At the r²SCAN level, Si₃(BO₃)N₃ (P6₃/m, no. 176) shows a magnetic moment of 0.00 μB/atom.
According to r²SCAN, LaMgZn₂ (P4/mmm, no. 123) has a density of 5.66 g/cm³, a cohesive energy of 2.35 eV/atom and a states at Fermi level of 0.652 per eV per atom.